DFT results

Calculations on the reaction H2* → 2 H* on Si-terminated PtSi(011) (axes b < a < c) precovered with 15.8 Si per nm² (1.58 nm² surface supercell) with harmonic transition-state theory on RPBE//rev-vdW-DF2 (remark: the surface itself rearranges; the layer rearranges into a lower form than its reference; an adsorbed state may be short-lived; the search may have missed a lower arrangement of the layer) yield a log10 of the reverse rate coefficient in s⁻¹ per surface site at 300 °C, for unit coverages of the reacting species of -1.5. With r2SCAN+rVV10, we obtain for a shorted capacitor of polar (Pca21) ZrO2 (001) between Ti-ended TiN(111) electrodes (8 cation planes thick, rock-salt TiN strained to fit the film, abrupt single-domain model, polarization counted from cubic fluorite, with 1/2 O removed and 1/2 N added for each outermost cation at its top interface, polarized away from the top interface, at the interface that the polarization points away from) (remark: not checked against measurements) a 2D density of N(film)···Ti(electrode) close contacts of 11.3 per nm², a min. contact length (film N to electrode Ti) of 2.07 Å, a mean interfacial bond length between film N and electrode Ti of 2.12 Å, a 2D density of O(film)···Ti(electrode) close contacts of 11.3 per nm², a min. contact length (film O to electrode Ti) of 2.09 Å and a mean interfacial bond length between film O and electrode Ti of 2.14 Å. With DFT-r2SCAN, we obtain for an O atom (bonded to 3 Ga; 2.60 Å from the defect) at interstitial H (charge -1; as a hydroxyl; nearest metals Ga at 2.5 Å, Ga at 2.5 Å, Ga at 2.7 Å, Ga at 2.9 Å and Ga at 3.1 Å) in amorphous Ga2O3 (remark: not checked against measurements; a learned potential made the glass; metals trap two of the electrons; without the cell's charged background, about 0.2 eV higher per unit of positive charge; with the core hole its sign may differ) an initial-state contribution to the O 1s binding energy shift from the average over O atoms in the defect-free film of -0.37 eV and a defect-induced initial-state shift in the O 1s binding energy of the same atom of -0.32 eV. With r2SCAN on HSE06 geometries, we obtain for Co on Al's site in α-Al2O3 [R-3c] (charge +1, spin 1/2, about C3 symmetry, nucleus: O with 1 Co at 1.86 Å and 3 Al at 1.88 to 2.04 Å, 1.86 Å from the atom with the most spin, mean of 3 alike) (remark: in a test radical the isotropic part was over 25% off the all-electron value) a ¹⁷O isotropic hyperfine coupling constant of -6.60 MHz and an anisotropic ¹⁷O hyperfine coupling constant b (A∥ = a + 2b) of -10.7 MHz. With r2SCAN+rVV10, we obtain for the band of the bend of CH bonded to two C and Mg (the 4th highest in wavenumber of 4 such; 3 modes per cell) at the reacting site after the step O-SiMe3* + MgCp2 → O-Mg(C5H5)* + Si(C5H5)Me3 (earlier: SiMe3(NMe2) binds at O-H and loses NMe2 as HNMe2) on α-cristobalite SiO2(101) with 4.9 single silanols per nm² (1.6 nm² cell) (remark: such values missed their lab check in r2SCAN+rVV10; the product may have lower forms) an ω_harm (lowest mode of the band) of 762 cm^-1, a harmonic wavenumber of the highest mode in the band of 795 cm^-1, a harmonic wavenumber for polarization perpendicular to the surface of 794 cm^-1 and a harmonic IR band position for light polarized parallel to the surface of 773 cm^-1. With PBEsol ΔSCF on r2SCAN+rVV10 geometries, we obtain for a Si atom (bonded to 2 N and 2 C) of intact adsorbed SiMe2(NMe2)2 on amorphous HfO2 with 6.7 F per nm² (coverage 0.84 per nm²) (remark: its lab check passed, but had no case like this; one small patch, and a learned potential made the glass; the surface is metastable, as it has a lower form) a Si 2p3/2 core ionization energy (relative to the vacuum level of the surface with no adsorbate, calibrated using one experimental peak) of 107.39 eV. With LC-ωPBE + transition-state theory with a kT/h prefactor, we obtain for a Ge dangling bond back-bonded to three Si atoms near the SiO2/relaxed Si0.75Ge0.25(001) interface (0.5 Å into the Si0.75Ge0.25 from interface 2, total charge 0, reaction: Ge• + H2O → Ge-OH + H) (remark: one path at one site in one model; the released atom ends up bonded, not free; an end point may not be fully relaxed; not checked against measurements) a log10 kr (s⁻¹, ZPE-corrected, T = 125 °C) of 2.4 and a log10 kr (s⁻¹, ZPE-corrected, T = 400 °C) of 6.9. With transition-state theory on HSE06-D3(BJ)//r2SCAN+rVV10 with a ωB97M-V cluster correction, we obtain for the etch step (*Si)3Si(OCH3) + HCl(g) → (*Si)2SiCl(OCH3) + *SiH (HCl breaking the Si-Si back bond) on H-terminated Si(111) (one H per surface Si atom) (1.15 nm² supercell) (remark: r2SCAN+rVV10 missed its lab check on barriers) a log10 of the rate of passage through the TS in s⁻¹ per free site from the gas-phase reactant at 1 Torr and 25 °C of -25.4, a log10 of the rate of passage through the TS in s⁻¹ per free site from the gas-phase reactant at 1 Torr and 250 °C of -13.2, a log10 of the rate of passage through the TS in s⁻¹ per free site from the gas-phase reactant at 1 Torr and 600 °C of -6.7, a base-10 logarithm of the first-order rate constant in s⁻¹ for reaction of the adsorbed reactant at 25 °C of -20.2, a base-10 logarithm of the first-order rate constant in s⁻¹ for reaction of the adsorbed reactant at 250 °C of -6.2 and a base-10 logarithm of the first-order rate constant in s⁻¹ for reaction of the adsorbed reactant at 600 °C of 1.3.